Computed values

α-quartz SiO2(0001) covered with geminal silanols at a density of 9.7 nm⁻², band of the Si-O stretch of O bonded to Hf and Si (mixed with the Hf-O stretch of O bonded to Hf and Si; one mode per cell) at the reacting site after the step O-H* + HfCl4 → O-HfCl3* + HCl, simulation cell of 1.4 nm² / r2SCAN+rVV10 (remark: the product may have lower forms) / mean length of the stretching bonds 1.610 Å / Cartesian force constant between the bond's two atoms (along the bond) 25.6 eV/Å² / share of the named motion in the band 66 %